Computed values

one-shot HSE06 on r2SCAN+rVV10 orbitals and geometries run on vacuum-separated ZrO2 (011) slab containing 8 cation layers and constructed from the monoclinic structure (space group P21/c), with 1 HCl taken up on each face per 38 Å² cell (remark: not checked against measurements; sensitive to the arrangement of H; the k-mesh can miss a band edge) finished: electron affinity E_vac − E_C (bulk E_C, avg. of both faces) = 3.42 eV
r2SCAN+rVV10 run on free-standing (111) slab of polar orthorhombic (Pca21) HfO2 with 5 cation layers, polar axis c, with 4 H2O taken up on each face and 1 × (H⁺ taken off on the positive face and H⁺ added on the negative face) per 45 Å² cell (remark: not checked against measurements; some molecules are loosely bound and turn easily; sensitive to the arrangement of H; the k-mesh can miss a band edge) finished: electron affinity χ of the positively poled surface, referenced to the bulk conduction band minimum = 1.25 eV, electron affinity of the P− face measured from the bulk E_C = 0.25 eV
one-shot HSE06 on r2SCAN+rVV10 orbitals and geometries run on vacuum-separated Hf0.5Zr0.5O2 (-101) slab containing 6 cation layers and constructed from the monoclinic structure (space group P21/c), Hf and Zr in alternate planes, bare (remark: not checked against measurements; the k-mesh can miss a band edge) finished: electron affinity E_vac − E_C (bulk E_C, avg. of both faces) = 2.08 eV